trigonal K4SeSO6 (No. 156), (0001) biaxial strain, ε∥ = -3%, ε⊥ = 0
functional: r2SCAN+D3(BJ)
calculated energy gap: 4.87 eV

InGa3P2As2 (Amm2)
functional: TPSS
remark: doubtful: it includes the strain energy of another functional's geometry
formation energy per atom: -0.30 eV atom⁻¹

CaHfIrAl (F-43m)
functional: BEEF-vdW
median photon energy of the optical transitions: 2.429 eV
Hill-averaged Poisson ratio: 0.311
polycrystalline longitudinal sound velocity: 4.376 km/s
polycrystalline transverse sound velocity: 2.294 km/s
Θ$_D$ (elastic): 290.4 K

cubic potassium metatantalate, +2.4% strain along [001], no Poisson relaxation
functional: LAK
calculated energy gap: 2.69 eV
experiment: unstrained KTaO3 (perovskite, Pm-3m): band gap = 3.5 eV

CaS$_3$ (calcium trisulfide) (Aea2, No. 41)
functional: r2SCAN+D3(BJ)
remark: doubtful
mean electronic dielectric constant ε$_∞$: 5.670
long-wavelength index of refraction (isotropic average): 2.381

CsAu$_2$Cl$_2$I (P2$_1$/m, No. 11)
functional: GGA-PBEsol
electron band mass: 0.45 m0

Ti$_4$RhPd (P4/mmm, No. 123), biaxial ε$_∥$ = -3%, (001) plane
functional: HSE
lowest zone-centre optic mode frequency (negative when imaginary): 84.80 1/cm

PbC$_2$O$_4$ (lead(II) oxalate) (C2/c, No. 15)
functional: M11
calculated direct gap E$_g$,dir: 9.764 eV

Li$_5$AuCu$_4$ (Cmmm, No. 65)
functional: PET-OMat-S (machine-learned potential)
G$_H$: 22.83 GPa
Hill-averaged Young's modulus: 59.48 GPa
Hill-averaged Poisson ratio: 0.303
polycrystalline longitudinal sound velocity: 3.674 km/s
polycrystalline transverse sound velocity: 1.953 km/s
Θ$_D$ (elastic): 273.0 K

YInBr$_6$ (C2, No. 5)
functional: r2SCAN+D3(BJ)
electron band mass: 0.76 m0

Ba$_2$GaTaO$_6$ (Fm$\bar{3}$m, No. 225)
functional: mBEEF
remark: doubtful
hole effective mass (harmonic mean over directions): 1.379 m0

NaFePb2O6 (R3)
functional: rev-vdW-DF2+U
calculated energy gap: 0.00 eV

HfSeTe (P3m1, No. 156), biaxial ε$_∥$ = +1%, (0001) plane
functional: LDA
volume: 25.7 Å^3/atom

MgLaCuP2 (P3m1), -0.8% biaxial strain in the (11-20) plane
functional: OFR2
calculated energy gap: 0.59 eV

Co$_5$Pt (Cmmm, No. 65)
functional: HSE
remark: doubtful: the run may have ended in a false, metastable or unconverged electronic or spin state
lowest zone-centre optic mode frequency (negative when imaginary): -404.8 1/cm

GeSi$_9$ (R3m, No. 160)
functional: GGA-PBEsol
C$_{13}$: 42.60 GPa
C$_{33}$: 188.1 GPa
C$_{44}$: 54.95 GPa
Hill-averaged Poisson ratio: 0.228
Vickers hardness (empirical model): 9.159 GPa
polycrystalline longitudinal sound velocity: 8.039 km/s